Compound & Space group & System & Theory & E$_{vac}$ − E$_{F}$ [eV] & measured \\
\hline
CMo$_{2}$Si & Pmn2$_{1}$, No. 31 & (100)-oriented surface, 6.0 Å film & r2SCAN & 4.48 & - \\
AlCdSrSi$_{2}$ & P3m1 & (11$\bar{2}$0) surface, 4.3 Å thin film & PBE & 4.09 & - \\
RuNi3 & Pmmn & (100) surface, 4.1 Å film & PBE & 4.84 & - \\
Cd & I4/mmm, No. 139 & (001)-oriented surface, 10.1 Å film & r2SCAN & 3.91 & Cd (P63/mmc): work function = 4 eV (photoelectric) \\